Calculated properties

## B2S3 (P63/m)
r2SCAN+rVV10 results
net moment: 0.0 μB per atom

## RbY2F7 (Cmmm)
DFT (r2SCAN) results
net moment: 0.0 μB per atom

## HgSn7 (P6/mmm)
DFT (r2SCAN) results
net moment: 0.0 μB per atom

## 2H-TaS2
vdW-DF3-opt2 results
net moment: 0.0 μB per atom

## CaHf2SeS3 (Pm)
DFT (r2SCAN) results
net moment: 0.0 μB per atom

## GeSe (R-3m)
r2SCAN+rVV10 results
net moment: 0.0 μB per atom

## SrTh2N2F4 (P-3m1)
DFT (r2SCAN) results
net moment: 0.0 μB per atom

## Cs3Sn2I2Cl5 (I4/mmm)
r2SCAN+rVV10 results
net moment: 0.0 μB per atom

## LaLuW2N6 (Pc)
r2SCAN+rVV10 results
net moment: 0.0 μB per atom

## Sr2CdSb2 (Cmc21)
hybrid DFT (HSE06) results
net moment: 0.0 μB per atom

## TiFeB (P-62m)
DFT (r2SCAN) results
net moment: 0.0 μB per atom

## LiYAu2P2 (P-3m1)
DFT (r2SCAN) results
net moment: 0.0 μB per atom

## LuMo2Ga4 (I4/mmm)
DFT (r2SCAN) results
net moment: 0.0 μB per atom

## Pb2HgO3 (C2/c)
r2SCAN+rVV10 results
net moment: 0.0 μB per atom

## Ba2Pd (Pnma)
DFT (r2SCAN) results
net moment: 0.0 μB per atom

## HgNbTe2 (P-6m2)
r2SCAN+rVV10 results
remark: the magnetic order is undecided
net moment: 0.0 μB per atom

## TbO(OH) (P21/m)
r2SCAN+rVV10 results
remark: 4f moments left out
net moment: 0.0 μB per atom

## CaIrP (P213)
DFT (r2SCAN) results
net moment: 0.0 μB per atom

## K2HfAs2O6 (R-3m)
DFT (r2SCAN) results
net moment: 0.0 μB per atom

## LiRuIn2 (F-43m)
DFT (r2SCAN) results
remark: the magnetic order is undecided
net moment: 0.0 μB per atom

## Hf4B2N3 (P-3m1)
DFT (r2SCAN) results
net moment: 0.0 μB per atom

## HfTiCu (P4/nmm)
r2SCAN+rVV10 results
net moment: 0.0 μB per atom

## LuScTeO6 (P312)
r2SCAN+rVV10 results
net moment: 0.0 μB per atom

## Dy2Pt4Ga3 (Cmce)
DFT (r2SCAN) results
remark: 4f moments left out
net moment: 0.0 μB per atom